Calculated properties

Within hybrid DFT (HSE06), F diffusing interstitially in zinc-blende aluminium arsenide in F-43m (path: the lowest for long-range travel, charge -1) (remark: not checked against measurements) is found to have a lowest eigenvalue of the saddle-point elastic dipole tensor relative to the orientation-averaged ground state (positive for lattice expansion) of -3.6 eV, a ΔP2 (ΔP1 ≤ ΔP2 ≤ ΔP3), principal values of the saddle-point elastic dipole minus the orientation-averaged ground-state dipole, positive = expansive of -3.5 eV and a highest principal value of the activation elastic dipole tensor (saddle point minus orientation-averaged ground state, positive for expansion) of 9.4 eV.